DFT results

In2BrCl (space group No. 59), 2 + 2 superlattice | PBEsol | average distance from Cl to its 6 nearest neighbors: 3.153 angstrom